Calculated properties

We ran HSE06 on RbU2O6 (space group #74) and found that its computed VBM–CBM gap is 2.87 eV.
When Zr4NSe5 (space group #12) is calculated with r²SCAN, the shortest Zr–N bond length is 2.28 angstrom and the shortest Zr–Se bond length is 2.64 angstrom.